Calculated properties

According to r2SCAN-D4/SMD//B3LYP-D4 with no outer waters, the aqueous conversion of [Zn(C4H4O6)(OH)(H2O)3]⁻ (distorted trigonal bipyramidal, singlet, ligand bound by 1 carboxyl O, protonated at alcohol O ×2) to [Zn(C4H4O6)(OH)(H2O)2]⁻ (trigonal bipyramidal, singlet, ligand bound by 1 alcohol OH and 1 carboxyl O, protonated at alcohol O and coordinated alcohol O) (balanced by liquid water; ligand, in any protonation state: L-tartrate) (remark: not checked against measurements) has a standard Gibbs free energy change at 25 °C of -5.7 kJ mol⁻¹.
According to PBE0-D3(BJ)/SMD//B3LYP-D4 with no outer waters, the aqueous conversion of [Si(C3H2O4)2(OH)(H2O)]⁻ (octahedral, singlet, ligand bound by 4 carboxyl O) to [Si(C3H2O4)(C3H3O4)(OH)2]⁻ (trigonal bipyramidal, singlet, ligand bound by 3 carboxyl O, protonated at carboxyl O) (balanced by liquid water; ligand, in any protonation state: malonate) (remark: not checked against measurements) has a standard Gibbs free energy change at 25 °C of -18.1 kJ mol⁻¹.
According to r2SCAN-D4/SMD//B3LYP-D4 with no outer waters, the aqueous conversion of [Ag(C3H4N2)(H2O)2]⁺ (T-shaped, singlet, ligand bound by 1 ring N, protonated at ring N) to [Ag(C3H4N2)(H2O)]⁺ (linear, singlet, ligand bound by 1 ring N, protonated at ring N) (balanced by liquid water; ligand, in any protonation state: imidazole) (remark: not checked against measurements) has a standard Gibbs free energy change at 25 °C of -6.3 kJ mol⁻¹.
According to LC-ωPBE-D3(BJ)/SMD//B3LYP-D4 with no outer waters, the aqueous conversion of [Ti(C9H6NO)(OH)3(H2O)] (distorted octahedral, singlet, ligand bound by 1 phenolic O and 1 ring N) to [Ti(C9H6NO)(OH)3] (trigonal bipyramidal, singlet, ligand bound by 1 phenolic O and 1 ring N) (balanced by liquid water; ligand, in any protonation state: 8-hydroxyquinolinate) (remark: not checked against measurements) has a standard Gibbs free energy change at 25 °C of -3.7 kJ mol⁻¹.
At the ωB97M-V/SMD//B3LYP-D4 with no outer waters level, the aqueous conversion of [MoF2(OH)2(H2O)2] (distorted octahedral, triplet) to [MoF2(OH)2(H2O)] (trigonal bipyramidal, triplet) (balanced by liquid water) (remark: not checked against measurements) shows a standard Gibbs free energy change at 25 °C of 7.7 kJ mol⁻¹.
According to LC-ωPBE-D3(BJ)/SMD//B3LYP-D4 with no outer waters, the aqueous conversion of [Ru(OH)4(H2O)2]⁻ (octahedral, doublet) to [Ru(OH)4]⁻ (square planar, quartet) (balanced by liquid water) (remark: not checked against measurements) has a standard Gibbs free energy change at 25 °C of -20.5 kJ mol⁻¹.
At the LC-ωPBE-D3(BJ)/SMD//B3LYP-D4 with no outer waters level, the aqueous conversion of [Zn(NH2OH)(OH)(H2O)4]⁺ (octahedral, singlet, ligand bound by 1 amine N, protonated at O on N) to [Zn(NH2OH)(OH)(H2O)3]⁺ (trigonal bipyramidal, singlet, ligand bound by 1 amine N, protonated at O on N) (balanced by liquid water; ligand, in any protonation state: hydroxylamine) (remark: not checked against measurements) shows a standard Gibbs free energy change at 25 °C of 1.0 kJ mol⁻¹.
According to LC-ωPBE-D3(BJ)/SMD//B3LYP-D4 with no outer waters, the aqueous conversion of [Zr(C3H2O4)(OH)2(H2O)3] (distorted pentagonal bipyramidal, singlet, ligand bound by 2 carboxyl O) to [Zr(C3H2O4)(OH)2(H2O)2] (octahedral, singlet, ligand bound by 2 carboxyl O) (balanced by liquid water; ligand, in any protonation state: malonate) (remark: not checked against measurements) has a standard Gibbs free energy change at 25 °C of -13.6 kJ mol⁻¹.
At the r2SCAN-D4/SMD//B3LYP-D4 with no outer waters level, the aqueous conversion of C2H7O7P2⁻ (singlet, closed by a hydrogen bond from an acidic OH to another of its oxygens, protonated at alcohol O and phosphoryl O ×3) to C2H7O7P2⁻ (singlet, protonated at alcohol O and phosphoryl O ×3) (ligand, in any protonation state: 1-hydroxyethane-1,1-diphosphonate) (remark: not checked against measurements) shows a standard Gibbs free energy change at 25 °C of 25.8 kJ mol⁻¹.
At the ωB97M-V/SMD//B3LYP-D4 with no outer waters level, the aqueous conversion of [NbO(OH)(H2O)4]²⁺ (distorted octahedral, singlet) to [Nb(OH)3(H2O)3]²⁺ (octahedral, singlet) (balanced by liquid water) (remark: not checked against measurements) shows a standard Gibbs free energy change at 25 °C of 7.7 kJ mol⁻¹.
According to ωB97M-V/SMD//B3LYP-D4 with no outer waters, the aqueous conversion of [CoCl2(OH)(H2O)3] (octahedral, singlet) to [CoCl2(OH)(H2O)3] (octahedral, quintet) (remark: not checked against measurements; a closed shell was kept, though an open one is lower) has a standard Gibbs free energy change at 25 °C of 5.5 kJ mol⁻¹.
According to r2SCAN-D4/SMD//B3LYP-D4 with no outer waters, the aqueous conversion of [WO2(C2H3O2)(OH)3]²⁻ (distorted octahedral, singlet, ligand bound by 1 carboxyl O) to [WO3(C2H3O2)(OH)]²⁻ (trigonal bipyramidal, singlet, ligand bound by 1 carboxyl O) (balanced by liquid water; ligand, in any protonation state: acetate) (remark: not checked against measurements) has a standard Gibbs free energy change at 25 °C of -16.6 kJ mol⁻¹.